Within r2SCAN+rVV10, Rb2Y2Te3S [P3m1] is found to have a number of electrons in occupied 4p states per Rb atom of 6.0, a normalized first moment of the occupied Rb 4p projected density of states about the VBM of -11.44 eV, a number of electrons in occupied 4d states per Y atom of 1.8, a number of electrons in occupied 5s states per Te atom of 1.7, a normalized first moment of the occupied Te 5s projected density of states about the VBM of -10.17 eV and a number of electrons in occupied 5p states per Te atom of 4.8. Within r2SCAN meta-GGA, monoclinic Ti2NbPd8 [C2/m] is found to have a number of electrons in occupied 3d states per Ti atom of 2.7, a Ti 3d-band center vs. E_F (occupied states) of -2.50 eV, a number of electrons in occupied 4d states per Nb atom of 4.0, a Nb 4d-band center vs. E_F (occupied states) of -2.87 eV, a number of electrons in occupied 4d states per Pd atom of 9.2 and a Pd 4d-band center vs. E_F (occupied states) of -3.41 eV. cubic Rh2ZrIn [Fm-3m] was studied in r2SCAN meta-GGA, where its number of electrons in occupied 4d states per Rh atom equals 8.4, its Rh 4d-band center vs. E_F (occupied states) equals -2.96 eV, its number of electrons in occupied 4d states per Zr atom equals 2.8, its Zr 4d-band center vs. E_F (occupied states) equals -3.20 eV, its number of electrons in occupied 5s states per In atom equals 1.1 and its In 5s-band center vs. E_F (occupied states) equals -6.89 eV. Ti6VRh5 [Cmmm] was studied in r2SCAN meta-GGA, where its number of electrons in occupied 3d states per Ti atom equals 2.8, its Ti 3d-band center vs. E_F (occupied states) equals -2.54 eV, its number of electrons in occupied 3d states per V atom equals 4.2, its V 3d-band center vs. E_F (occupied states) equals -1.18 eV, its number of electrons in occupied 4d states per Rh atom equals 8.3 and its Rh 4d-band center vs. E_F (occupied states) equals -3.69 eV. Lu6Si4O17 [P2/c] was studied in r2SCAN meta-GGA, where its number of electrons in occupied 5d states per Lu atom equals 1.1, its normalized first moment of the occupied Lu 5d projected density of states about the VBM equals -2.95 eV, its number of electrons in occupied 4f states per Lu atom equals 14, its normalized first moment of the occupied Lu 4f projected density of states about the VBM equals -1.70 eV, its number of electrons in occupied 3p states per Si atom equals 0.9 and its normalized first moment of the occupied Si 3p projected density of states about the VBM equals -4.31 eV. Within r2SCAN+U, triclinic Mg10FeO11 [P-1] is found to have a number of electrons in occupied 3d states per Fe atom of 6.2, a normalized first moment of the occupied Fe 3d projected density of states about the VBM of -3.42 eV, a number of electrons in occupied 2p states per O atom of 5.5 and a normalized first moment of the occupied O 2p projected density of states about the VBM of -3.87 eV. monoclinic Sc3RhSi3 [C2/m] was studied in r2SCAN meta-GGA, where its number of electrons in occupied 3d states per Sc atom equals 1.9, its Sc 3d-band center vs. E_F (occupied states) equals -1.90 eV, its number of electrons in occupied 4d states per Rh atom equals 8.4, its Rh 4d-band center vs. E_F (occupied states) equals -3.30 eV, its number of electrons in occupied 3p states per Si atom equals 3.1 and its Si 3p-band center vs. E_F (occupied states) equals -3.25 eV. tetragonal Pd12Sn3Ge [P4/mmm] was studied in r2SCAN meta-GGA, where its number of electrons in occupied 4d states per Pd atom equals 9.3, its Pd 4d-band center vs. E_F (occupied states) equals -2.69 eV, its number of electrons in occupied 5s states per Sn atom equals 1.4, its Sn 5s-band center vs. E_F (occupied states) equals -7.43 eV, its number of electrons in occupied 5p states per Sn atom equals 2.4 and its Sn 5p-band center vs. E_F (occupied states) equals -4.19 eV. orthorhombic Ta5Nb6Au [Immm] was studied in r2SCAN meta-GGA, where its number of electrons in occupied 5d states per Ta atom equals 4.0, its Ta 5d-band center vs. E_F (occupied states) equals -1.74 eV, its number of electrons in occupied 4d states per Nb atom equals 4.3, its Nb 4d-band center vs. E_F (occupied states) equals -1.86 eV, its number of electrons in occupied 5d states per Au atom equals 9.4 and its Au 5d-band center vs. E_F (occupied states) equals -5.59 eV. C2H6AlCl3Se [Pbcm] was studied in r2SCAN+rVV10, where its number of electrons in occupied 3p states per Cl atom equals 5.5 and its normalized first moment of the occupied Cl 3p projected density of states about the VBM equals -1.64 eV. Within r2SCAN+rVV10, monoclinic Ba4Sb2O [P2_1/m] is found to have a number of electrons in occupied 5p states per Ba atom of 5.9, a normalized first moment of the occupied Ba 5p projected density of states about the VBM of -13.21 eV, a number of electrons in occupied 5s states per Sb atom of 1.8, a normalized first moment of the occupied Sb 5s projected density of states about the VBM of -7.62 eV, a number of electrons in occupied 5p states per Sb atom of 4.8 and a normalized first moment of the occupied Sb 5p projected density of states about the VBM of -0.79 eV. Within r2SCAN meta-GGA, orthorhombic BaPdSn4 [Cmcm] is found to have a number of electrons in occupied 5p states per Ba atom of 6.0, a Ba 5p-band center vs. E_F (occupied states) of -13.97 eV, a number of electrons in occupied 4d states per Pd atom of 9.3, a Pd 4d-band center vs. E_F (occupied states) of -3.65 eV, a number of electrons in occupied 5s states per Sn atom of 1.6 and a Sn 5s-band center vs. E_F (occupied states) of -7.06 eV. orthorhombic Y3Co3In [Cmcm] was studied in r2SCAN meta-GGA, where its number of electrons in occupied 4d states per Y atom equals 2.1, its Y 4d-band center vs. E_F (occupied states) equals -1.85 eV, its number of electrons in occupied 3d states per Co atom equals 7.9, its Co 3d-band center vs. E_F (occupied states) equals -1.90 eV, its number of electrons in occupied 5s states per In atom equals 1.2 and its In 5s-band center vs. E_F (occupied states) equals -6.17 eV. Within r2SCAN meta-GGA, orthorhombic Ac2PaSnN5 [Cmc2_1] is found to have a number of electrons in occupied 2p states per N atom of 3.9 and a normalized first moment of the occupied N 2p projected density of states about the VBM of -1.69 eV. tetragonal KNaMoO2F4 [P4/nmm] was studied in r2SCAN meta-GGA, where its number of electrons in occupied 3p states per K atom equals 6.0, its normalized first moment of the occupied K 3p projected density of states about the VBM equals -11.30 eV, its number of electrons in occupied 4d states per Mo atom equals 3.2, its normalized first moment of the occupied Mo 4d projected density of states about the VBM equals -4.41 eV, its number of electrons in occupied 2p states per O atom equals 4.8 and its normalized first moment of the occupied O 2p projected density of states about the VBM equals -1.09 eV. Within r2SCAN meta-GGA, monoclinic Ce2PuN2Te2 [C2/m] is found to have a number of electrons in occupied 5f states per Pu atom of 5.2, a Pu 5f-band center vs. E_F (occupied states) of -1.44 eV, a number of electrons in occupied 2p states per N atom of 3.8, a N 2p-band center vs. E_F (occupied states) of -3.06 eV, a number of electrons in occupied 5s states per Te atom of 1.6 and a Te 5s-band center vs. E_F (occupied states) of -11.30 eV. monoclinic Cs4P2S9 [C2/c] was studied in r2SCAN+rVV10, where its number of electrons in occupied 5p states per Cs atom equals 6.0, its normalized first moment of the occupied Cs 5p projected density of states about the VBM equals -7.49 eV, its number of electrons in occupied 3p states per P atom equals 2.8, its number of electrons in occupied 3p states per S atom equals 4.6 and its normalized first moment of the occupied S 3p projected density of states about the VBM equals -2.10 eV. Within r2SCAN meta-GGA, orthorhombic Mg3InSn2 [Cmmm] is found to have a number of electrons in occupied 5p states per Sn atom of 3.3 and a Sn 5p-band center vs. E_F (occupied states) of -3.01 eV. Within r2SCAN meta-GGA, cubic NbV4Sn [F-43m] is found to have a number of electrons in occupied 4d states per Nb atom of 4.5, a Nb 4d-band center vs. E_F (occupied states) of -1.75 eV, a number of electrons in occupied 3d states per V atom of 4.0, a V 3d-band center vs. E_F (occupied states) of -1.48 eV, a number of electrons in occupied 5s states per Sn atom of 1.3 and a Sn 5s-band center vs. E_F (occupied states) of -8.63 eV. Within r2SCAN meta-GGA, tetragonal Ni12Pt3Al [P4/mmm] is found to have a number of electrons in occupied 3d states per Ni atom of 8.8, a Ni 3d-band center vs. E_F (occupied states) of -2.18 eV, a number of electrons in occupied 5d states per Pt atom of 9.1, a Pt 5d-band center vs. E_F (occupied states) of -4.01 eV, a number of electrons in occupied 3p states per Al atom of 2.6 and an Al 3p-band center vs. E_F (occupied states) of -4.33 eV. Within r2SCAN meta-GGA, hexagonal Ba4CaInAl5 [P-6m2] is found to have a number of electrons in occupied 5p states per Ba atom of 6.0, a Ba 5p-band center vs. E_F (occupied states) of -14.07 eV, a number of electrons in occupied 5s states per In atom of 1.6, an In 5s-band center vs. E_F (occupied states) of -4.80 eV, a number of electrons in occupied 5p states per In atom of 3.5 and an In 5p-band center vs. E_F (occupied states) of -0.62 eV. orthorhombic Ba2ReO3N [Cmcm] was studied in r2SCAN meta-GGA, where its number of electrons in occupied 5p states per Ba atom equals 5.9, its Ba 5p-band center vs. E_F (occupied states) equals -12.80 eV, its number of electrons in occupied 5d states per Re atom equals 4.6, its Re 5d-band center vs. E_F (occupied states) equals -4.35 eV, its number of electrons in occupied 2p states per O atom equals 5.1 and its O 2p-band center vs. E_F (occupied states) equals -3.85 eV. Within r2SCAN meta-GGA, La2GaSi2 [C2/m] is found to have a number of electrons in occupied 5d states per La atom of 2.2, a La 5d-band center vs. E_F (occupied states) of -2.12 eV, a number of electrons in occupied 4f states per La atom of 0.1, a La 4f-band center vs. E_F (occupied states) of -1.58 eV, a number of electrons in occupied 4s states per Ga atom of 1.0 and a Ga 4s-band center vs. E_F (occupied states) of -7.32 eV. Ba2Pd6GaBi [C2/m] was studied in r2SCAN meta-GGA, where its number of electrons in occupied 4p states per Ga atom equals 2.3, its Ga 4p-band center vs. E_F (occupied states) equals -2.71 eV, its number of electrons in occupied 6s states per Bi atom equals 1.7, its Bi 6s-band center vs. E_F (occupied states) equals -11.53 eV, its number of electrons in occupied 6p states per Bi atom equals 3.7 and its Bi 6p-band center vs. E_F (occupied states) equals -3.03 eV.